Relaxed structures from a DFT study of Mg at the coincidence interface of Rh(111) with Ta-terminated WC-type TaN(0001)

They can include metastable forms and reference structures, such as a clean host or a free molecule. Learned potentials proposed many of the starting structures, and made any amorphous part.

A periodic cell (MgN39Rh95Ta52), relaxed in r2SCAN with the first 42 atoms held:
187
Lattice="10.7495 0 0 -5.3747 9.3093 0 -5.3747 3.1031 24.1894" pbc="T T T"
Rh 2.995 0.157 0.047
Rh 0.379 0.377 0.047
Rh -3.879 7.311 0.047
N 0.799 2.875 20.367
N 3.673 3.554 20.371
N -4.192 4.278 20.402
N -1.276 5.026 20.371
N 1.623 5.718 20.35
N -6.252 6.426 20.367
N -3.349 7.147 20.393
N -0.427 7.853 20.367
N 2.473 8.575 20.371
N -5.403 9.31 20.393
N -2.502 10.007 20.393
N 0.404 10.711 20.402
N -7.465 11.475 20.402
Ta 0.372 4.586 21.834
Ta 3.23 5.201 21.834
Ta 1.268 7.368 21.834
Ta -3.751 8.821 21.839
Ta 5.277 3.033 21.867
Ta -2.529 3.896 21.867
Ta -4.65 5.93 21.858
Ta -1.665 6.715 21.858
Ta -6.618 8.068 21.858
Ta -0.798 9.489 21.858
Ta -8.628 10.225 21.867
Ta -5.806 11.045 21.858
Ta -2.97 11.681 21.858
Rh 0.361 3.271 24.041
Rh 3.103 3.512 24.026
Rh -1.027 5.54 24.026
Rh 1.623 5.718 23.971
Rh -6.376 5.848 24.041
Rh 0.135 8.035 24.041
Rh -7.955 8.103 24.026
Rh -5.049 8.054 24.039
Rh -2.438 8.081 24.039
Rh -3.767 10.329 24.039
Rh -3.614 5.725 24.094
Rh -6.501 10.251 24.094
Rh -1.139 10.488 24.094
Rh 5.682 1.815 2.134
Rh 8.352 1.875 2.134
Rh 4.304 4.123 2.131
Rh -1.097 4.195 2.132
Rh 1.635 4.167 2.121
Rh 6.965 4.157 2.134
Rh 0.274 6.485 2.12
Rh 2.963 6.504 2.121
Rh 1.667 8.837 2.131
Rh 3.002 1.797 2.166
Rh 0.29 1.9 2.173
Rh -2.462 6.487 2.166
Rh 5.598 6.473 2.173
Rh -3.75 8.822 2.244
Rh -1.016 8.784 2.174
Rh 4.332 8.874 2.165
Rh -1.066 1.089 4.327
Rh 4.332 1.054 4.327
Rh 7.012 1.057 4.321
Rh -2.408 3.408 4.322
Rh 0.286 3.414 4.337
Rh 2.959 3.39 4.337
Rh 5.641 3.383 4.322
Rh -3.772 5.706 4.327
Rh -1.06 5.727 4.338
Rh 1.624 5.719 4.322
Rh 4.288 5.712 4.337
Rh 0.297 8.03 4.337
Rh 2.972 8.04 4.337
Rh 1.626 1.074 4.372
Rh -5.104 8.044 4.372
Rh -2.401 8.04 4.373
Rh -1.069 2.61 6.508
Rh 1.605 2.62 6.548
Rh 4.293 2.625 6.505
Rh 6.997 2.616 6.487
Rh 0.285 4.949 6.548
Rh 2.957 4.947 6.547
Rh 5.66 4.943 6.508
Rh -2.393 4.954 6.505
Rh -3.744 7.266 6.529
Rh -1.053 7.285 6.546
Rh 1.624 7.263 6.548
Rh 4.313 7.254 6.547
Rh -5.106 9.593 6.529
Rh -2.409 9.608 6.529
Rh 0.276 9.605 6.508
Rh 2.967 9.579 6.505
Rh 0.241 1.827 8.726
Rh 8.329 1.786 8.654
Rh 2.938 1.875 8.713
Rh 5.609 1.877 8.654
Rh -1.043 4.148 8.711
Rh -3.7 4.186 8.654
Rh 4.316 4.198 8.711
Rh -2.365 6.5 8.712
Rh 5.684 6.47 8.724
Rh 1.593 8.814 8.712
Rh 4.293 8.784 8.713
Rh -1.06 8.86 8.725
Rh 1.621 4.161 8.767
Rh 0.274 6.5 8.768
Rh 2.973 6.498 8.767
Mg -3.753 8.823 8.783
Rh -2.366 3.288 10.818
Rh 5.724 3.48 10.819
Rh 1.512 10.393 10.819
Rh 0.344 3.32 11.025
Rh 3.056 3.512 11.033
Rh -1.004 5.584 11.033
Rh -3.62 5.697 10.956
Rh 4.339 5.813 11.024
Rh -5.086 8.024 11.045
Rh 0.185 8.029 11.025
Rh -2.393 8.067 11.044
Rh 2.819 8.064 11.033
Rh -6.525 10.274 10.957
Rh -3.775 10.377 11.046
Rh -1.108 10.5 10.958
Rh 1.623 5.72 11.117
Ta -0.44 1.732 13.208
Ta 2.404 2.375 13.215
Ta 5.287 3.034 13.197
Ta -2.533 3.89 13.197
Ta 0.369 4.586 13.247
Ta 3.233 5.197 13.247
Ta -4.642 5.924 13.208
Ta -1.664 6.715 13.214
Ta 1.27 7.373 13.247
Ta 4.13 8.066 13.214
Ta -3.752 8.822 13.206
Ta -0.799 9.498 13.208
Ta 2.117 10.232 13.196
N -2.088 2.163 14.67
N 0.799 2.875 14.702
N 3.675 3.553 14.701
N -4.191 4.282 14.67
N -1.277 5.025 14.7
N 1.624 5.719 14.725
N 4.499 6.427 14.701
N -3.349 7.149 14.668
N -0.427 7.854 14.701
N 2.473 8.577 14.701
N -5.4 9.309 14.668
N -2.504 10.006 14.668
N 0.4 10.71 14.669
Ta 2.452 2.37 16.098
Ta 5.344 3.084 16.091
Ta -2.518 3.814 16.091
Ta 0.379 4.529 16.109
Ta 3.276 5.235 16.109
Ta -4.587 5.954 16.094
Ta -1.69 6.675 16.098
Ta 1.216 7.391 16.109
Ta -6.641 8.11 16.098
Ta -3.751 8.822 16.088
Ta -0.85 9.532 16.094
Ta 2.045 10.258 16.091
Ta -5.817 10.979 16.094
N 0.797 2.853 17.535
N 3.694 3.558 17.535
N -4.17 4.282 17.534
N -1.283 5.005 17.535
N 1.623 5.718 17.537
N -6.231 6.435 17.535
N -3.344 7.15 17.532
N -0.445 7.867 17.535
N 2.459 8.592 17.535
N -5.402 9.305 17.532
N -2.507 10.01 17.532
N 0.39 10.728 17.534
N -7.473 11.454 17.534
Ta 5.344 3.083 18.978
Ta -2.519 3.814 18.978
Ta 0.379 4.529 18.965
Ta 3.275 5.235 18.965
Ta -4.587 5.953 18.973
Ta -1.691 6.674 18.971
Ta 1.216 7.391 18.965
Ta -6.641 8.11 18.971
Ta -3.751 8.821 18.972
Ta -0.85 9.532 18.973
Ta -8.704 10.258 18.978
Ta -5.817 10.979 18.973
Ta -2.922 11.679 18.971

A periodic cell (MgN39Rh95Ta52), relaxed in r2SCAN with the first 42 atoms held:
187
Lattice="10.7495 0 0 -5.3747 9.3093 0 -5.3747 3.1031 24.1894" pbc="T T T"
Rh 2.995 0.157 0.047
Rh 0.379 0.377 0.047
Rh -3.879 7.311 0.047
N 0.799 2.875 20.367
N 3.673 3.554 20.371
N -4.192 4.278 20.402
N -1.276 5.026 20.371
N 1.623 5.718 20.35
N -6.252 6.426 20.367
N -3.349 7.147 20.393
N -0.427 7.853 20.367
N 2.473 8.575 20.371
N -5.403 9.31 20.393
N -2.502 10.007 20.393
N 0.404 10.711 20.402
N -7.465 11.475 20.402
Ta 0.372 4.586 21.834
Ta 3.23 5.201 21.834
Ta 1.268 7.368 21.834
Ta -3.751 8.821 21.839
Ta 5.277 3.033 21.867
Ta -2.529 3.896 21.867
Ta -4.65 5.93 21.858
Ta -1.665 6.715 21.858
Ta -6.618 8.068 21.858
Ta -0.798 9.489 21.858
Ta -8.628 10.225 21.867
Ta -5.806 11.045 21.858
Ta -2.97 11.681 21.858
Rh 0.361 3.271 24.041
Rh 3.103 3.512 24.026
Rh -1.027 5.54 24.026
Rh 1.623 5.718 23.971
Rh -6.376 5.848 24.041
Rh 0.135 8.035 24.041
Rh -7.955 8.103 24.026
Rh -5.049 8.054 24.039
Rh -2.438 8.081 24.039
Rh -3.767 10.329 24.039
Rh -3.614 5.725 24.094
Rh -6.501 10.251 24.094
Rh -1.139 10.488 24.094
Rh 5.68 1.81 2.128
Rh 8.342 1.872 2.128
Rh 4.304 4.117 2.129
Rh 6.959 4.148 2.132
Rh -1.107 4.189 2.133
Rh 1.628 4.164 2.124
Rh 0.267 6.479 2.119
Rh 2.96 6.5 2.118
Rh 1.661 8.832 2.135
Rh 3 1.788 2.171
Rh 0.281 1.889 2.18
Rh -2.468 6.48 2.169
Rh 5.597 6.468 2.176
Rh -3.755 8.814 2.242
Rh -1.023 8.777 2.174
Rh 4.327 8.868 2.165
Rh 4.307 1.044 4.328
Rh 7.004 1.045 4.32
Rh -1.059 1.079 4.328
Rh -2.417 3.397 4.326
Rh 0.277 3.408 4.336
Rh 2.953 3.382 4.335
Rh 5.636 3.372 4.324
Rh -3.776 5.707 4.345
Rh -1.067 5.718 4.339
Rh 1.617 5.702 4.309
Rh 4.281 5.702 4.336
Rh 0.292 8.023 4.337
Rh 2.963 8.032 4.332
Rh 1.619 1.067 4.374
Rh -5.114 8.033 4.376
Rh -2.405 8.027 4.378
Rh -1.078 2.595 6.507
Rh 1.592 2.62 6.545
Rh 4.281 2.613 6.505
Rh 6.987 2.592 6.49
Rh -2.395 4.938 6.515
Rh 0.277 4.938 6.545
Rh 2.941 4.937 6.542
Rh 5.646 4.929 6.511
Rh 1.617 7.246 6.538
Rh 4.285 7.242 6.547
Rh -3.75 7.257 6.538
Rh -5.118 9.583 6.531
Rh -2.418 9.598 6.535
Rh 0.266 9.594 6.511
Rh 2.956 9.569 6.495
Rh -1.039 7.272 6.556
Rh 0.232 1.776 8.729
Rh 2.915 1.845 8.709
Rh 8.315 1.784 8.653
Rh 5.584 1.89 8.656
Rh -1.06 4.109 8.718
Rh 4.307 4.184 8.705
Rh 7.036 4.159 8.659
Rh -2.388 6.502 8.719
Rh 5.691 6.476 8.733
Rh -3.772 8.808 8.723
Mg 1.57 8.774 8.747
Rh 4.324 8.762 8.712
Rh -1.129 8.851 8.739
Rh 1.609 4.155 8.764
Rh 0.244 6.445 8.77
Rh 2.977 6.457 8.762
Rh -2.404 3.252 10.839
Rh 5.701 3.462 10.817
Rh 1.466 10.357 10.864
Rh 0.319 3.296 11.019
Rh 3.031 3.502 11.016
Rh -1.031 5.539 11.037
Rh -3.635 5.667 10.961
Rh 4.335 5.787 11.02
Rh -5.093 8.005 11.021
Rh 2.804 8.039 11.038
Rh -2.442 8.073 11.011
Rh -6.576 10.242 10.962
Rh -3.817 10.341 11.012
Rh -1.135 10.483 10.952
Rh 1.601 5.718 11.117
Rh 0.107 7.963 11.077
Ta -0.436 1.733 13.199
Ta 2.41 2.368 13.205
Ta 5.289 3.045 13.196
Ta -2.523 3.904 13.201
Ta 0.37 4.586 13.243
Ta 3.234 5.198 13.244
Ta -4.64 5.939 13.208
Ta -1.657 6.726 13.208
Ta 4.128 8.075 13.21
Ta -3.753 8.824 13.206
Ta -0.79 9.509 13.208
Ta 2.121 10.24 13.207
Ta 1.276 7.379 13.252
N -2.082 2.171 14.67
N 0.802 2.874 14.696
N 3.677 3.556 14.697
N -4.187 4.289 14.667
N -1.271 5.03 14.7
N 1.625 5.722 14.723
N 4.5 6.431 14.699
N -3.345 7.154 14.668
N -0.424 7.861 14.702
N 2.474 8.587 14.705
N -5.401 9.31 14.666
N -2.502 10.009 14.666
N 0.405 10.718 14.671
Ta 2.454 2.373 16.094
Ta 5.346 3.088 16.09
Ta -2.515 3.818 16.091
Ta 0.382 4.532 16.107
Ta 3.277 5.238 16.107
Ta -4.584 5.958 16.093
Ta -1.687 6.679 16.096
Ta 1.217 7.395 16.11
Ta -6.639 8.113 16.097
Ta -3.749 8.824 16.087
Ta -0.848 9.536 16.094
Ta 2.048 10.263 16.094
Ta -5.814 10.982 16.091
N 0.799 2.855 17.533
N 3.695 3.561 17.534
N -4.169 4.285 17.534
N -1.28 5.008 17.535
N 1.625 5.72 17.537
N -6.23 6.437 17.534
N -3.343 7.152 17.532
N -0.444 7.87 17.535
N 2.46 8.594 17.537
N -5.401 9.307 17.532
N -2.506 10.012 17.532
N 0.391 10.731 17.535
N -7.47 11.457 17.535
Ta 5.344 3.085 18.978
Ta -2.518 3.815 18.978
Ta 0.379 4.53 18.964
Ta 3.276 5.236 18.964
Ta -4.586 5.955 18.973
Ta -1.69 6.676 18.971
Ta 1.216 7.392 18.965
Ta -6.64 8.111 18.971
Ta -3.751 8.822 18.971
Ta -0.85 9.533 18.973
Ta -8.704 10.259 18.979
Ta -5.816 10.98 18.972
Ta -2.922 11.681 18.97

A periodic cell (MgN39Rh95Ta52), relaxed in r2SCAN with the first 42 atoms held:
187
Lattice="10.7495 0 0 -5.3747 9.3093 0 -5.3747 3.1031 24.1894" pbc="T T T"
Rh 2.995 0.157 0.047
Rh 0.379 0.377 0.047
Rh -3.879 7.311 0.047
N 0.799 2.875 20.367
N 3.673 3.554 20.371
N -4.192 4.278 20.402
N -1.276 5.026 20.371
N 1.623 5.718 20.35
N -6.252 6.426 20.367
N -3.349 7.147 20.393
N -0.427 7.853 20.367
N 2.473 8.575 20.371
N -5.403 9.31 20.393
N -2.502 10.007 20.393
N 0.404 10.711 20.402
N -7.465 11.475 20.402
Ta 0.372 4.586 21.834
Ta 3.23 5.201 21.834
Ta 1.268 7.368 21.834
Ta -3.751 8.821 21.839
Ta 5.277 3.033 21.867
Ta -2.529 3.896 21.867
Ta -4.65 5.93 21.858
Ta -1.665 6.715 21.858
Ta -6.618 8.068 21.858
Ta -0.798 9.489 21.858
Ta -8.628 10.225 21.867
Ta -5.806 11.045 21.858
Ta -2.97 11.681 21.858
Rh 0.361 3.271 24.041
Rh 3.103 3.512 24.026
Rh -1.027 5.54 24.026
Rh 1.623 5.718 23.971
Rh -6.376 5.848 24.041
Rh 0.135 8.035 24.041
Rh -7.955 8.103 24.026
Rh -5.049 8.054 24.039
Rh -2.438 8.081 24.039
Rh -3.767 10.329 24.039
Rh -3.614 5.725 24.094
Rh -6.501 10.251 24.094
Rh -1.139 10.488 24.094
Rh 5.673 1.821 2.129
Rh 8.338 1.881 2.13
Rh 4.294 4.128 2.13
Rh -1.11 4.197 2.13
Rh 1.623 4.17 2.12
Rh 6.953 4.159 2.128
Rh 0.264 6.488 2.118
Rh 2.952 6.509 2.121
Rh 1.656 8.843 2.131
Rh 2.992 1.799 2.168
Rh 0.276 1.901 2.174
Rh -2.473 6.488 2.167
Rh 5.588 6.479 2.174
Rh -3.763 8.826 2.241
Rh -1.027 8.79 2.175
Rh 4.32 8.88 2.166
Rh -1.079 1.083 4.343
Rh 4.305 1.057 4.343
Rh 6.994 1.062 4.316
Rh -2.429 3.412 4.318
Rh 0.261 3.422 4.332
Rh 2.941 3.399 4.331
Rh 5.621 3.391 4.316
Rh -3.791 5.724 4.34
Rh -1.079 5.734 4.334
Rh 1.606 5.727 4.32
Rh 4.269 5.718 4.335
Rh 0.284 8.04 4.331
Rh 2.952 8.047 4.336
Rh 1.606 1.079 4.368
Rh -5.127 8.048 4.372
Rh -2.419 8.045 4.366
Rh -1.096 2.619 6.508
Rh 1.565 2.647 6.513
Rh 4.266 2.643 6.506
Rh 6.98 2.629 6.466
Rh -2.412 4.955 6.501
Rh 0.259 4.956 6.54
Rh 2.928 4.959 6.549
Rh 5.63 4.953 6.511
Rh -3.766 7.277 6.534
Rh -1.065 7.274 6.514
Rh 4.279 7.257 6.543
Rh -5.131 9.597 6.535
Rh -2.432 9.617 6.527
Rh 0.256 9.614 6.511
Rh 2.933 9.583 6.519
Rh 1.597 7.273 6.552
Rh 5.608 1.913 8.633
Rh 7.02 4.194 8.648
Rh 0.216 1.807 8.723
Rh 8.28 1.794 8.668
Rh 2.88 1.884 8.663
Rh -1.077 4.138 8.71
Rh 4.281 4.211 8.714
Rh -2.4 6.526 8.702
Rh 5.677 6.509 8.734
Rh -3.769 8.843 8.72
Rh -1.115 8.841 8.692
Rh 1.542 8.835 8.737
Rh 4.283 8.797 8.719
Rh 1.587 4.169 8.765
Rh 0.244 6.498 8.758
Rh 2.932 6.517 8.77
Rh -2.44 3.292 10.818
Rh 5.681 3.571 10.843
Mg -1.2 10.549 10.752
Rh 1.386 10.401 10.893
Rh 0.29 3.325 11.012
Rh 2.998 3.55 11.023
Rh -1.038 5.583 11.017
Rh -3.636 5.716 10.951
Rh 4.301 5.858 11.018
Rh -5.086 8.046 11.012
Rh 0.13 8.002 11.046
Rh -2.44 8.101 10.992
Rh -6.587 10.282 10.97
Rh -3.844 10.377 11.019
Rh 1.582 5.75 11.124
Rh 2.758 8.095 11.052
Ta -0.429 1.716 13.21
Ta 2.423 2.366 13.206
Ta 5.32 3.006 13.197
Ta -2.503 3.893 13.196
Ta 0.373 4.584 13.243
Ta 3.247 5.196 13.243
Ta -4.641 5.926 13.203
Ta -1.66 6.719 13.208
Ta -6.6 8.068 13.21
Ta -3.715 8.82 13.208
Ta -0.769 9.449 13.242
Ta 2.133 10.223 13.221
Ta 1.288 7.37 13.255
N -2.072 2.16 14.673
N 0.814 2.87 14.696
N 3.692 3.544 14.689
N -4.176 4.275 14.662
N -1.263 5.023 14.701
N 1.634 5.715 14.724
N 4.512 6.422 14.7
N -3.34 7.145 14.668
N -0.414 7.861 14.702
N 2.486 8.574 14.707
N -5.391 9.305 14.667
N -2.497 9.995 14.679
N 0.427 10.7 14.68
Ta 2.463 2.367 16.095
Ta 5.355 3.079 16.091
Ta -2.508 3.812 16.091
Ta 0.389 4.527 16.107
Ta 3.286 5.231 16.106
Ta -4.577 5.949 16.092
Ta -1.683 6.672 16.098
Ta 1.226 7.388 16.113
Ta -6.631 8.106 16.097
Ta -3.743 8.817 16.09
Ta -0.842 9.532 16.1
Ta 2.057 10.254 16.1
Ta -5.805 10.976 16.094
N 0.805 2.851 17.533
N 3.702 3.556 17.533
N -4.164 4.28 17.533
N -1.275 5.003 17.535
N 1.631 5.715 17.537
N -6.224 6.432 17.534
N -3.338 7.147 17.532
N -0.439 7.865 17.537
N 2.466 8.588 17.538
N -5.395 9.302 17.532
N -2.501 10.008 17.534
N 0.396 10.726 17.538
N -7.465 11.453 17.536
Ta 5.347 3.082 18.978
Ta -2.515 3.813 18.978
Ta 0.382 4.528 18.964
Ta 3.279 5.233 18.964
Ta -4.584 5.952 18.972
Ta -1.687 6.673 18.971
Ta 1.219 7.389 18.966
Ta -6.638 8.108 18.972
Ta -3.748 8.82 18.972
Ta -0.847 9.531 18.975
Ta -8.7 10.257 18.981
Ta -5.813 10.978 18.973
Ta -2.919 11.678 18.971

A slab (MgN39Rh96Ta52, net moment 4.4 μB), relaxed in r2SCAN with the first 42 atoms held:
188
Lattice="10.7495 0 0 -5.3747 9.3093 0 0 0 34.85" pbc="T T F"
N 0.803 2.876 13.643
N 3.677 3.555 13.647
N -1.272 5.027 13.647
N 1.627 5.719 13.626
N 4.501 6.427 13.643
N -0.423 7.855 13.643
N 2.477 8.576 13.647
N 10.725 0.002 13.669
N 2.876 0.699 13.669
N 5.783 1.403 13.678
N 8.663 2.167 13.678
N 6.561 4.279 13.678
N -3.345 7.148 13.669
Ta 4.581 0.181 15.133
Ta 7.5 0.917 15.143
Ta -0.427 1.738 15.133
Ta 2.408 2.373 15.134
Ta 5.281 3.034 15.143
Ta 8.224 3.897 15.143
Ta 0.376 4.587 15.11
Ta 3.234 5.202 15.11
Ta 6.103 5.931 15.133
Ta -1.661 6.716 15.134
Ta 1.272 7.369 15.11
Ta 4.135 8.069 15.134
Ta -3.747 8.822 15.115
Rh 1.627 5.719 17.247
Rh 1.612 1.021 17.314
Rh 0.365 3.272 17.317
Rh 3.107 3.513 17.302
Rh -1.023 5.542 17.302
Rh 4.377 5.85 17.317
Rh 0.139 8.036 17.317
Rh -2.434 8.082 17.314
Rh 2.798 8.104 17.302
Rh 5.704 8.055 17.314
Rh 9.627 0.943 17.37
Rh 4.24 1.18 17.37
Rh 7.139 5.726 17.37
Rh 6.875 1.106 17.512
Rh 8.373 3.261 17.512
Rh 5.757 3.482 17.512
Mg 5.766 7.627 4.232
Ta 4.518 0.23 6.501
Ta 7.417 0.941 6.502
Ta -0.441 1.667 6.492
Ta 2.453 2.379 6.5
Ta 5.352 3.096 6.502
Ta 8.245 3.81 6.502
Ta 0.386 4.525 6.495
Ta 3.277 5.238 6.488
Ta 6.185 5.926 6.519
Ta -1.676 6.672 6.49
Ta 1.213 7.388 6.498
Ta 4.076 8.114 6.518
Ta -3.725 8.847 6.52
N 10.721 0 7.963
N 2.878 0.714 7.973
N 5.762 1.422 7.968
N 8.655 2.143 7.966
N 0.799 2.856 7.962
N 3.693 3.567 7.962
N 6.59 4.274 7.974
N -1.266 5.003 7.963
N 1.626 5.717 7.959
N 4.515 6.429 7.96
N -3.326 7.15 7.963
N -0.437 7.867 7.962
N 2.443 8.59 7.971
Ta 4.523 0.228 9.371
Ta 7.417 0.947 9.372
Ta -0.439 1.663 9.368
Ta 2.455 2.377 9.368
Ta 5.348 3.092 9.372
Ta 8.241 3.81 9.372
Ta 0.386 4.526 9.362
Ta 3.281 5.241 9.361
Ta 6.173 5.96 9.372
Ta -1.682 6.674 9.366
Ta 1.214 7.391 9.364
Ta 4.111 8.107 9.37
Ta -3.749 8.821 9.373
N 2.87 0.704 10.811
N 5.765 1.421 10.812
N 8.656 2.143 10.812
N 0.8 2.855 10.803
N 3.695 3.566 10.804
N 6.585 4.285 10.813
N -1.272 5.005 10.804
N 1.627 5.719 10.795
N 4.521 6.435 10.804
N -3.337 7.151 10.81
N -0.44 7.867 10.803
N 2.458 8.587 10.806
N 5.349 9.303 10.81
Ta -0.439 1.67 12.25
Ta 2.456 2.373 12.246
Ta 0.384 4.53 12.235
Ta 3.278 5.237 12.235
Ta -1.685 6.675 12.246
Ta 1.219 7.39 12.235
Ta 4.111 8.11 12.246
Ta 4.528 0.224 12.25
Ta 7.423 0.948 12.256
Ta 5.347 3.086 12.256
Ta 8.236 3.815 12.256
Ta 6.167 5.955 12.25
Ta -3.748 8.823 12.251
Rh 0.278 0.278 19.592
Rh 2.967 0.303 19.591
Rh 5.605 0.267 19.64
Rh 8.292 0.279 19.634
Rh -1.009 2.581 19.64
Rh 1.67 2.637 19.6
Rh 4.335 2.672 19.633
Rh -2.362 4.901 19.634
Rh 0.317 4.921 19.601
Rh 2.978 4.983 19.601
Rh 5.669 5.005 19.64
Rh -1.06 7.227 19.601
Rh -3.73 7.271 19.592
Rh 1.594 7.258 19.601
Rh 4.279 7.298 19.6
Rh 7.004 2.617 19.704
Rh 0.306 1.828 21.802
Rh 2.981 1.845 21.803
Rh 5.65 1.844 21.83
Rh 8.353 1.831 21.83
Rh -1.038 4.149 21.812
Rh 1.647 4.166 21.799
Rh 4.327 4.194 21.812
Rh 7.013 4.178 21.83
Rh -2.401 6.489 21.803
Rh 0.277 6.485 21.799
Rh 2.969 6.511 21.799
Rh 5.664 6.519 21.802
Rh -3.744 8.824 21.792
Rh -1.078 8.815 21.802
Rh 1.604 8.819 21.812
Rh 4.311 8.827 21.803
Rh 1.637 1.065 24.012
Rh 4.316 1.059 24.011
Rh 7.006 1.062 24.013
Rh 9.704 1.065 24.01
Rh 0.298 3.393 24.007
Rh 2.979 3.395 24.005
Rh 5.662 3.398 24.013
Rh 8.357 3.394 24.013
Rh -1.053 5.719 24.005
Rh 1.633 5.721 23.997
Rh 4.317 5.728 24.007
Rh 7.005 5.729 24.011
Rh -2.4 8.046 24.012
Rh 0.285 8.042 24.007
Rh 2.974 8.049 24.005
Rh 5.664 8.052 24.012
Rh 0.29 0.291 26.194
Rh 2.975 0.289 26.194
Rh 5.662 0.289 26.188
Rh 8.352 0.291 26.187
Rh -1.054 2.618 26.187
Rh 1.635 2.617 26.19
Rh 4.318 2.617 26.187
Rh 7.007 2.618 26.187
Rh -2.4 4.947 26.187
Rh 0.289 4.945 26.187
Rh 2.975 4.947 26.187
Rh 5.662 4.947 26.188
Rh -3.745 7.274 26.194
Rh -1.058 7.271 26.19
Rh 1.63 7.272 26.187
Rh 4.318 7.276 26.189
Rh 0.294 1.845 28.345
Rh 2.982 1.842 28.346
Rh 5.668 1.841 28.341
Rh 8.355 1.843 28.341
Rh -1.051 4.169 28.341
Rh 1.638 4.17 28.34
Rh 4.324 4.17 28.341
Rh 7.01 4.17 28.342
Rh -2.397 6.496 28.345
Rh 0.292 6.496 28.34
Rh 2.979 6.498 28.34
Rh 5.665 6.498 28.345
Rh -3.739 8.825 28.349
Rh -1.05 8.822 28.345
Rh 1.635 8.824 28.341
Rh 4.323 8.827 28.346
